Computed values

amorphous InGaZnO4 (cooled at 270 K/ps), O atom (bonded to 2 In and 1 Ga; 3.20 Å from the defect) at interstitial H (charge +1; as a hydroxyl; nearest metals Ga at 2.4 Å, Ga at 2.6 Å, In at 2.7 Å, In at 2.8 Å and Ga at 2.9 Å) by DFT (r2SCAN) (remark: not checked against measurements; a learned potential made the glass; without the cell's charged background, about 0.2 eV higher per unit of positive charge; with the core hole its sign may differ) => initial-state O 1s binding energy relative to the average for oxygen in the defect-free film 0.02 eV, initial-state O 1s core-level shift (CLS) from the same atom's binding energy in the pristine structure 0.08 eV
a free-standing (001) film of 6 cation layers cut from polar orthorhombic (Pca21) HfO2, polar axis c, with 1 × (3 O replaced by 2 N) on each face per 26 Å² cell, faces named by its polarization as cut by r²SCAN+rVV10 (remark: not checked against measurements; the film left that phase as it relaxed, and what it became depends on the search) => mean bond length of N bound to 4 cations (inside the film) 2.07 Å, mean Bader charge of N bound to 4 cations (inside the film) -1.62 e
N2 adsorbed on Si(100)-(2×1), with one H on each dimer atom, coverage 0.85 per nm², intact by r²SCAN+rVV10 => surface preparation energy (distortion to the adsorption geometry) 0.00 eV, E(adsorbate in adsorbed geometry) − E(relaxed free adsorbate) 0.00 eV, ΔE_int of the deformed adsorbate and slab -0.10 eV, Ec^nl contribution to E_ads -0.09 eV, adsorption ΔZPE 0.02 eV, maximum harmonic frequency of the adsorbate 2423 cm^-1
the reaction SiH3I* → SiH3* + I* on Si-terminated PtSi(011) (axes b < a < c) by RPBE//rev-vdW-DF2 (remark: not checked against measurements) => reaction energy with each species adsorbed separately -1.45 eV
5-layer stack of MoS2 in AbA BaB CbC BcB CbC stacking, stacking written from the bottom layer up, anion sites capitalized by DFT (LDA) (remark: not checked against measurements) => in-plane lattice constant held at the single-layer value 3.120 Å, potential step (top vacuum minus bottom vacuum) 83.1 mV, 2D electric polarization along the upward surface normal 0.736 pC/m
reaction cyclo[C(CH2CH3)CH2CHCHCHCH]* → PhEt* + H* on Ru(0001), PhEt: ethylbenzene by rev-vdW-DF2 (remark: this method missed its lab check) => forward activation barrier from the adsorbed reactant 0.46 eV
SrPtSb (#187), DFT-r2SCAN optimised crystal structure by PBEsol + Boltzmann transport with a constant mean free path (remark: not checked against measurements; without dispersion, so weakly bound layers or chains may lie too far apart) => orbital MR (B ⊥ I, Bλ = 100 T nm, three-axis average) 0.14 %, orbital MR (B ⊥ I, Bλ = 1000 T nm, three-axis average) 8.5 %, orbital magnetoresistance with field parallel to current (average of three axes, B times mean free path = 100 T nm) 0.038 %, orbital magnetoresistance with field parallel to current (average of three axes, B times mean free path = 1000 T nm) 2.1 %
amorphous-phase In₂O₃, O atom (bonded to 3 In; 2.83 Å from the defect) at interstitial H (charge +1; as a hydroxyl; nearest metals In at 2.6 Å, In at 2.6 Å, In at 2.6 Å, In at 3.1 Å and In at 3.5 Å) by LAK on r²SCAN geometries (remark: such values missed their lab check; a learned potential made the glass) => nuclear quadrupole coupling constant C_Q of ¹⁷O 4.65 MHz
fcc Cu with a Σ19 (532)[1̄11] symmetric tilt grain boundary by DFT-PBEsol (remark: not checked against measurements) => work of separation into two free surfaces 2.90 J/m²
gaseous ZrEtCl⁻, doublet, anion of: chloro(ethyl)zirconium by ωB97X-D3(BJ) => net Hirshfeld charge on the Zr atom -0.21 e, ethyl group Hirshfeld charge q(Et) -0.41 e, net Hirshfeld charge on the Cl atom -0.38 e, Hirshfeld spin population on the Zr atom 0.97, ethyl ligand spin population from Hirshfeld analysis 0.02, Hirshfeld spin population on the Cl atom 0.01
rutile SnO2 (P42/mnm), W on Sn's site, charge +2, no free-carrier scattering, 1e20 defects/cm³ by r²SCAN + T-matrix and Boltzmann transport (remark: this method missed its lab check on dopants that give free carriers; the defect's scattering is probably a little low; the change in the bonds probably reaches beyond the atoms calculated) => average defect scattering rate of 1.5 THz phonons from the force-constant difference alone 1.1 ns⁻¹, average defect scattering rate of 2 THz phonons from the force-constant difference alone 7.3 ns⁻¹, average defect scattering rate of 3 THz phonons from the force-constant difference alone 56 ns⁻¹, average defect scattering rate of 4 THz phonons from the force-constant difference alone 64 ns⁻¹, average defect scattering rate of 6 THz phonons from the force-constant difference alone 62 ns⁻¹, average defect scattering rate of 8 THz phonons from the force-constant difference alone 120 ns⁻¹
gas-phase reaction Hf(CH3O)3Cp + C6H5OH → Hf(OC6H5)(CH3O)3 + CpH, second reactant: a molecular model of a phenolic hydroxyl; surface modeled: an oxidised carbon mask, or a resist by ωB97X-D3(BJ) => ΔSr(T = 298 K, P = 1 bar) 31.4 J/(mol K), ΔZPVE from reactants to products -5.9 kJ mol⁻¹
aqueous [Zr(C2O4)(OH)3(H2O)]⁻, distorted octahedral, singlet, ligand bound by 2 carboxyl O; ligand, in any protonation state: oxalate by ωB97M-V/SMD//B3LYP-D4 with no outer waters => IAO-derived charge on the zirconium atom 1.71 e, intrinsic atomic orbital charge on the oxalate ligand -1.45 e, OH2 ligand group charge from intrinsic atomic orbital analysis 0.16 e, average intrinsic atomic orbital (IAO) charge per OH ligand -0.47 e, most positive IAO partial charge among the hydrogen atoms 0.435 e
gaseous Au(NH3), name: amminegold by CCSD(T)//ωB97X-D3(BJ) (remark: not checked against measurements) => vertical ionization energy 7.07 eV, adiabatic ionization potential 6.79 eV, vertical electron affinity 0.85 eV, adiabatic electron affinity (optimised anion fragmented but still loosely held together) 2.05 eV, vertical electron detachment energy of the weakly bound anionic fragment complex 2.54 eV
[Ga(C₂O₄)(OH)(H₂O)₃] (solvent: water), octahedral, singlet, ligand bound by 2 carboxyl O; ligand, in any protonation state: oxalate by ωB97M-V/SMD//B3LYP-D4 with no outer waters => IAO-derived charge on the gallium atom 1.33 e, intrinsic atomic orbital charge on the oxalate ligand -1.40 e, average IAO charge per water ligand 0.21 e, IAO charge on the hydroxide ligand -0.56 e, most positive IAO partial charge among the hydrogen atoms 0.445 e
Σ49 (853)[-111] symmetric tilt grain boundary in bcc Mo by DFT-PBEsol (remark: the same calculation in r2SCAN missed its lab check) => GB energy 1.915 J/m²